DFT results

hydroxylated (101) face of α-cristobalite SiO2 with 4.9 OH nm⁻² present as single silanols, band of the bend of CH bonded to two C and Hf (mixed with the C-C stretch of CH bonded to two C and Hf; the 2nd highest in wavenumber of 4 such; 6 modes per cell) at the reacting site after the step O-H* + Hf(MeCp)2Me(OMe) → O-Hf(MeCp)2Me* + MeOH, 1.6 nm² cell by r²SCAN+rVV10 (remark: such values missed their lab check in r2SCAN+rVV10; the product may have lower forms) => harmonic wavenumber of the band's lowest mode 1053 cm-1, harmonic wavenumber of the band's highest mode 1093 cm-1